First-principles data

## RhAl (Pm-3m), Ca diffusion via vacancies, Al-site substitutional–vacancy pair, vacancy also on the Al site
RPBE on r2SCAN geometries results
remark: the same calculation in r2SCAN missed its lab check; an upper bound
Q at fixed vacancy concentration: 1.83 eV

## IrAl (Pm-3m), Sn diffusion via vacancies, initial configuration Sn on Ir site plus V(Ir), ground-state pair has Sn shifted to the Al site
RPBE on r2SCAN geometries results
remark: the same calculation in r2SCAN missed its lab check; may not be converged with the cell's size
Q at fixed vacancy concentration: 3.51 eV

## TiSi2 (Cmcm), In diffusion via vacancies, Si-site substitution plus Si vacancy, a < c < b cell convention
optB86b-vdW on r2SCAN geometries results
remark: the same calculation in r2SCAN missed its lab check
Q at fixed vacancy concentration: 0.50 eV

## HfC (Fm-3m), Mg diffusion via vacancies, Hf-site substitutional–vacancy pair, vacancy also on the Hf site
r2SCAN results
remark: this method missed its lab check; a lower path may be missing
Q at fixed vacancy concentration: 3.45 eV